PET-OMat-S (machine-learned potential) run on Sc2In2AlN5 (I4mm, #107) finished: heat of formation = -0.83 eV/atom
HSE06@PBE run on barium indium niobate (Ba2InNbO6) (P4/mmm, #123), +3% biaxial strain in the (001) plane finished: theoretical bandgap energy = 2.03 eV
DFT-r2SCAN run on gallium(III) antimonide-I finished: V/N = 28.8 Å³ per atom
PET-OMAD-S (machine-learned potential) run on NbSiCSn (Cm, #8), at 0.5 GPa finished: V/N = 16.0 Å³ per atom
DFT-PBEsol run on Pt3In5Al (P3m1, #156), -1.5% uniaxial strain along [0001], other dimensions held finished: density of states within about 0.2 eV of the Fermi energy = 0.378 states/eV per atom, uniaxial stress σ (positive in tension) = -2.466 GPa
DFT-PBEsol run on GeSi2C3 (P6_3mc, #186), on the lattice of TiSi2C3 finished: static dielectric constant κ = 10.9
GFN1-xTB (tight binding) run on 15R-carborundum, +1.5% biaxial strain in the (0001) plane, other dimensions held finished: directionally averaged hole effective mass (harmonic mean) = 0.874 m_0, energy difference ΔE with respect to the unstrained lattice = 7.979 meV atom⁻¹, mean in-plane stress (negative in compression) = 7.331 GPa [experimental value: unstrained SiC (4H, P63mc): hole mass 1 m_e (density-of-states)]
GFN1-xTB (tight binding) run on Ge3Si2 (R3m), +3% biaxial strain in the (100) plane (remark: doubtful: so small a gap may close between the k-points) finished: theoretical bandgap energy = 0.07 eV [experimental value: Si0.4Ge0.6 (alloy, amorphous): optical gap 1.53 eV (film, hydrogenated (about 10 at.% H), E04 gap (absorption 10^4 cm-1), photothermal deflection spectroscopy)]
r²SCAN+rVV10 run on TiCl3, sheet (remark: doubtful: it includes the strain energy of another functional's geometry) finished: heat of formation = -1.92 eV/atom
DFT-PBE run on GaYAs2 (P3m1) finished: heat of formation = -0.55 eV/atom
PET-OMAD-S (machine-learned potential) run on Sr2Cu3O5 (Immm, #71), -3% biaxial strain in the (100) plane finished: energy difference ΔE with respect to the unstrained lattice = 22.94 meV atom⁻¹, mean in-plane stress (negative in compression) = -10.53 GPa
DFT-PBEsol run on InGaAl3P5 (Imm2) finished: directionally averaged hole effective mass (harmonic mean) = 0.305 m_0